rSCAN gives monoclinic Cs2HgSnS4 (C2, no. 5) an electron effective mass of 0.42 m_e.